Calculated properties

[TASK] β-NiB4O7, Ge atom occupying a B lattice site (Ge_B) (site 2 of 2), 12.5% Ge-doped: net spin moment of the cell = 3 μB, largest spin moment on one atom = 1.427 μB
[vdW-DF-cx] SnPb2S3, (100) thin film, approx. thickness: 8 Å, orientation: {110} (parent cubic basis), substitution: Cd for outermost Pb: ionization energy = 5.04 eV
[r2SCAN+SOC] (11-20) trigonal Sn2CuPd surface in P-3m1, 4.1-Å-thick slab (remark: doubtful): work function = 4.50 eV
[SevenNet-l3i5 (machine-learned potential)] RuNiGaAl in Pmmm: formation energy = -0.56 eV per atom
[EAM (force field)] tetragonal AgTa8 in I4/mmm: bulk modulus = 171 GPa
[PET-OMat-S+D3(BJ) (machine-learned potential)] trigonal ordered In0.75Ga0.25Se in P3m1, Pb atom occupying a Ga lattice site (Pb_Ga), 1 out of 4: substitution energy = 1.04 eV
[WC] InAsO4 in I41/amd, (110) surface, 9.7 Å film: electron affinity = 5.90 eV
[DFT-r2SCAN] (001) orthorhombic ScGe3 surface in Cmcm, 7.6-Å-thick slab: surface energy = 1.00 J/m²
[DFT-r2SCAN] triclinic ordered CdSi0.5Ge0.5P1.5As0.5 in P1 (remark: doubtful): electron effective mass = 0.23 electron masses
[DFT-r2SCAN] orthorhombic In3RhScMg in Pmma, La atom occupying a Sc lattice site (La_Sc), 1 out of 4: density of states within about 0.4 eV of the Fermi level = 0.356 states/eV per atom
[DFT-r2SCAN] monoclinic NaO2Br in P2_1/c, neutral vacant O site (Va_O) (4-fold site), 32 atoms per supercell: mean outward shift of the defect site's first shell of neighbours = -0.251 Å, largest shift of a host atom = 0.423 Å
[DFT-r2SCAN] tetragonal Al2CuNb in P4/mmm: lattice constant a = 3.961 Å, lattice constant c = 3.764 Å
[DFT-HSE06] C14 V2Zr, Mo atom occupying a vanadium lattice site (Mo_V) (site 2 of 2), 1 out of 24: density of states within about 0.4 eV of the Fermi level = 0.739 states/eV per atom
[DFT-r2SCAN] monoclinic Al6Cu6Ti in C2/m, Zn atom occupying an Al lattice site (Zn_Al) (site 2 of 3), 1 out of 12: density of states within about 0.4 eV of the Fermi level = 0.320 states/eV per atom
[DFT-PBEsol] Ni2Co, (001) thin film, ~12 Å slab cut parallel to the {111} planes of the cubic parent structure: density of states within about 0.2 eV of the Fermi level = 1.197 states/eV per atom, spin polarisation near the Fermi level = -72.00 %, largest spin moment on one atom = 1.831 μB
[DFT-r2SCAN] hexagonal Mg3BN3 in P6_3/mmc, Se atom occupying a Mg lattice site (Se_Mg) (3-fold site), 1 out of 24: lattice constant a = 3.533 Å, lattice constant c = 16.18 Å, mean distance from the doped site to its 3 nearest neighbours = 2.134 Å, change in volume per atom = 0.975 %